According to HSE06 on r²SCAN geometries, an O atom (bonded to 2 In and 1 Ga at 1.88 to 2.17 Å) in amorphous InGaZnO4 (defect-free, quenched sample 7) (remark: such values missed their lab check; a learned potential made the glass) has a quadrupole coupling C_Q of ¹⁷O of 6.79 MHz.

According to r²SCAN, an O atom (bonded to 4 In; to 4 In and 1 Zn without the defect; 3.76 Å from the defect) at an O vacancy (charge +2; the missing O was bonded to 3 In and 1 Ga; nearest metals Ga at 2.2 Å, In at 2.3 Å, In at 2.4 Å, In at 2.5 Å and Zn at 3.2 Å) in amorphous phase of In-Ga-Zn-O with 3:1:2 cation stoichiometry (remark: such values missed their lab check; a learned potential made the glass) has a quadrupole coupling C_Q of ¹⁷O of 1.58 MHz and a field-gradient asymmetry η of 0.84.

At the HSE06 on r²SCAN geometries level, an O atom (bonded to 3 Ga and 1 Zn; 3.32 Å from the defect) at an O vacancy (charge 0; the missing O was bonded to 3 Ga; nearest metals Ga at 1.4 Å, Ga at 1.6 Å, Ga at 3.3 Å, Zn at 3.3 Å and Zn at 3.3 Å) in amorphous phase of In-Ga-Zn-O with 1:3:2 cation stoichiometry (remark: such values missed their lab check; a learned potential made the glass) shows a quadrupole coupling C_Q of ¹⁷O of -3.31 MHz.

At the HSE06 on r²SCAN geometries level, an O atom (bonded to 3 In; 3.36 Å from the defect) at an O vacancy holding one H (charge +1; as H on metal; the missing O was bonded to 3 In; nearest metals In at 2.2 Å, In at 2.2 Å, In at 2.3 Å, In at 3.8 Å and In at 3.8 Å) in a-In2O3 (remark: such values missed their lab check; a learned potential made the glass) shows a quadrupole coupling C_Q of ¹⁷O of 5.44 MHz.

At the r²SCAN level, an O atom (bonded to 2 In and 1 Ga; 3.17 Å from the defect) at interstitial H (charge -1; as H on metal; nearest metals Zn at 1.7 Å, In at 1.9 Å, Zn at 2.3 Å, Zn at 2.9 Å and Ga at 3.1 Å) in amorphous phase of In-Ga-Zn-O with 1:1:2 cation stoichiometry (remark: such values missed their lab check; a learned potential made the glass; usually not the lowest form at this charge; includes a lasting rearrangement of the glass) shows a quadrupole coupling C_Q of ¹⁷O of 4.04 MHz and a field-gradient asymmetry η of 0.54.

According to r²SCAN, an O atom (bonded to 2 Ga and 2 Zn; 2.72 Å from the defect) at an O vacancy holding two H (charge +2; as one H on metal and a hydroxyl; the missing O was bonded to 1 In, 1 Ga and 2 Zn; nearest metals In at 1.8 Å, Zn at 2.0 Å, Zn at 2.2 Å, Ga at 2.4 Å and Zn at 3.6 Å) in amorphous phase of In-Ga-Zn-O with 2:1:1 cation stoichiometry (remark: such values missed their lab check; a learned potential made the glass) has a quadrupole coupling C_Q of ¹⁷O of 3.99 MHz and a field-gradient asymmetry η of 0.58.

According to r²SCAN, an O atom (bonded to 2 In and 1 Ga; 3.65 Å from the defect) at an O vacancy (charge +2; the missing O was bonded to 3 In; nearest metals In at 1.7 Å, In at 2.3 Å, In at 2.4 Å, In at 3.1 Å and In at 3.3 Å) in amorphous phase of In-Ga-Zn-O with 10:1:1 cation stoichiometry (remark: such values missed their lab check; a learned potential made the glass; includes a lasting rearrangement of the glass; the sign means little, as η is near 1) has a quadrupole coupling C_Q of ¹⁷O of 4.89 MHz and a field-gradient asymmetry η of 0.91.

At the LAK on r²SCAN geometries level, an O atom (bonded to 1 In, 1 Ga and 1 Zn; 3.21 Å from the defect) at an O vacancy holding one H (charge +1; as H on metal; the missing O was bonded to 1 In, 1 Ga and 1 Zn; nearest metals Ga at 1.8 Å, Zn at 1.9 Å, In at 2.2 Å, In at 3.5 Å and Ga at 3.5 Å) in amorphous In-Ga-Zn oxide (In:Ga:Zn = 2:1:2) (remark: such values missed their lab check; a learned potential made the glass) shows a quadrupole coupling C_Q of ¹⁷O of 3.88 MHz.